We ran r2SCAN on Mn3NZn antiperovskite and found that its largest atomic moment is 3.02 μB, its magnetisation is 0.00 T, its size of the spin polarisation at Fermi level is 0.00 % and its lead of parallel spins over the best other order is -23 meV per magnetic atom. Measurements on Mn3NZn (Pm-3m) find an ordered moment of 1 μB (cubic, for Mn, 4.2 K, Mn II site).
We ran HSE06+D3 on BiMnO3 [#9] and found that its largest atomic moment is 3.26 μB and its magnetisation is 0.69 T. As measured, BiMnO3 (monoclinic perovskite, C2) has an ordered moment of 3.2 μB (for Mn, 20 K, neutron powder diffraction). As measured, BiMnO3 (phase not stated) has a saturation moment per atom of 0.72 μB (bulk, low temperature, per perovskite unit cell).
We ran r2SCAN on Ba5Zr2P3 [P4/mmm] (remark: the magnetic order is undecided) and found that its largest atomic moment is 0.19 μB, its magnetisation is 0.00 T, its size of the spin polarisation at Fermi level is 0.00 % and its lead of parallel spins over the best other order is -24 meV per magnetic atom.
We ran r2SCAN on La2MoO5 [#62] and found that its largest atomic moment is 0.87 μB, its magnetisation is 0.00 T and its lead of parallel spins over the best other order is -13.1 meV per magnetic atom.
We ran HSE06 on Al2VO4 [Imma] and found that its largest atomic moment is 2.12 μB, its magnetisation is 0.00 T and its lead of parallel spins over the best other order is -239 meV per magnetic atom.
We ran r2SCAN+rVV10 on CoNi2Sb4Ti [#123] (remark: the magnetic order is undecided) and found that its largest atomic moment is 1.18 μB, its magnetisation is 0.07 T, its size of the spin polarisation at Fermi level is 9 % and its lead of parallel spins over the best other order is 0.0 meV per magnetic atom.
We ran r2SCAN on Fe6Pd [#65] and found that its largest atomic moment is 3.13 μB, its magnetisation is 2.31 T, its size of the spin polarisation at Fermi level is 42 % and its lead of parallel spins over the best other order is 64 meV per magnetic atom.
When Ni3O5Ti [#194] is calculated with r2SCAN+U (remark: the magnetic order is undecided), the largest atomic moment is 1.68 μB, the magnetisation is 0.00 T and the lead of parallel spins over the best other order is -89 meV per magnetic atom.
We ran HSE06 on CuNi2O4 [#15] and found that its largest atomic moment is 1.69 μB, its magnetisation is 0.00 T and its lead of parallel spins over the best other order is -54 meV per magnetic atom.
When VCu2Zn [P4/mmm] is calculated with r2SCAN, the largest atomic moment is 1.55 μB, the magnetisation is 0.00 T, the size of the spin polarisation at Fermi level is 0.00 % and the lead of parallel spins over the best other order is -144 meV per magnetic atom.
We ran r2SCAN+U on GeNiO5Tl2 [#1] and found that its largest atomic moment is 1.68 μB, its magnetisation is 0.00 T and its lead of parallel spins over the best other order is -4 meV per magnetic atom.
When GaGeMn2 [#107] is calculated with r2SCAN, the largest atomic moment is 3.53 μB, the magnetisation is 0.00 T, the size of the spin polarisation at Fermi level is 28 % and the lead of parallel spins over the best other order is -161 meV per magnetic atom.
When CrXeF6 [P21/c] is calculated with r2SCAN+U+rVV10, the largest atomic moment is 1.56 μB, the magnetisation is 0.00 T and the lead of parallel spins over the best other order is -2 meV per magnetic atom.
We ran r2SCAN+rVV10 on CoMn3P3 [#63] and found that its largest atomic moment is 3.54 μB, its magnetisation is 0.00 T, its size of the spin polarisation at Fermi level is 0.00 % and its lead of parallel spins over the best other order is -102 meV per magnetic atom.
We ran r2SCAN+rVV10 on HgMnTe [#129] and found that its largest atomic moment is 4.15 μB, its magnetisation is 0.00 T and its lead of parallel spins over the best other order is -370 meV per magnetic atom.
When CrMoRh6 [#187] is calculated with r2SCAN, the largest atomic moment is 2.64 μB, the magnetisation is 0.00 T, the size of the spin polarisation at Fermi level is 0.00 % and the lead of parallel spins over the best other order is -70 meV per magnetic atom.
We ran r2SCAN on LaCr3Sn [Pmma] and found that its largest atomic moment is 3.08 μB, its magnetisation is 0.00 T and its size of the spin polarisation at Fermi level is 0.00 %.
We ran r2SCAN on Sr2MnOS3 [P-1] and found that its largest atomic moment is 4.06 μB, its magnetisation is 0.00 T and its lead of parallel spins over the best other order is -72 meV per magnetic atom.
We ran r2SCAN+rVV10 on V2OS3 [C2/m] and found that its largest atomic moment is 1.07 μB, its magnetisation is 0.24 T, its size of the spin polarisation at Fermi level is 71 % and its lead of parallel spins over the best other order is 6 meV per magnetic atom.
We ran r2SCAN on BaMnIn3 [Pm-3m] and found that its largest atomic moment is 3.18 μB, its magnetisation is 0.00 T, its size of the spin polarisation at Fermi level is 0.00 % and its lead of parallel spins over the best other order is -333 meV per magnetic atom.
We ran HSE06 on Cu20Fe2O13 [#5] and found that its largest atomic moment is 3.69 μB, its magnetisation is 0.00 T and its lead of parallel spins over the best other order is -214 meV per magnetic atom.
We ran r2SCAN+U on LiO3W [#62] and found that its largest atomic moment is 0.42 μB, its magnetisation is 0.00 T and its lead of parallel spins over the best other order is -16.5 meV per magnetic atom.
We ran PBEsol on Fe3HfNbRu [#160] and found that its largest atomic moment is 1.54 μB, its magnetisation is 0.00 T, its size of the spin polarisation at Fermi level is 0.00 % and its lead of parallel spins over the best other order is -29 meV per magnetic atom.
We ran r2SCAN+U on La5O18OsTi4 [#146] and found that its largest atomic moment is 1.20 μB, its magnetisation is 0.00 T and its lead of parallel spins over the best other order is -46.5 meV per magnetic atom.
We ran r2SCAN+rVV10 on CoGa2Te6V [#10] and found that its largest atomic moment is 2.20 μB and its lead of parallel spins over the best other order is -11 meV per magnetic atom.
We ran r2SCAN+U on FeNa2O7Sc3 [#194] and found that its largest atomic moment is 3.75 μB, its magnetisation is 0.00 T and its lead of parallel spins over the best other order is -271 meV per magnetic atom.
We ran r2SCAN on MnNi2 [#139] and found that its largest atomic moment is 3.53 μB, its magnetisation is 0.00 T, its size of the spin polarisation at Fermi level is 0.00 % and its lead of parallel spins over the best other order is -30 meV per magnetic atom.
We ran r2SCAN+rVV10 on FeP3Ru [#31] and found that its largest atomic moment is 1.13 μB, its magnetisation is 0.00 T, its size of the spin polarisation at Fermi level is 19 % and its lead of parallel spins over the best other order is -60 meV per magnetic atom.
We ran r2SCAN on Ba3K2Nb2O13Re2 [#139] and found that its largest atomic moment is 0.99 μB, its magnetisation is 0.00 T, its size of the spin polarisation at Fermi level is 0.00 % and its lead of parallel spins over the best other order is -258 meV per magnetic atom.
When CCuFe [#2] is calculated with r2SCAN, the largest atomic moment is 2.82 μB, the magnetisation is 0.93 T, the size of the spin polarisation at Fermi level is 47 % and the lead of parallel spins over the best other order is 37 meV per magnetic atom.
We ran r2SCAN on BeFeIr2 [#225] and found that its largest atomic moment is 3.28 μB, its magnetisation is 0.98 T, its size of the spin polarisation at Fermi level is 77 % and its lead of parallel spins over the best other order is 115 meV per magnetic atom.
We ran r2SCAN on Cu2Fe2Se3Te [#5] and found that its largest atomic moment is 3.40 μB, its magnetisation is 0.00 T and its lead of parallel spins over the best other order is -319 meV per magnetic atom.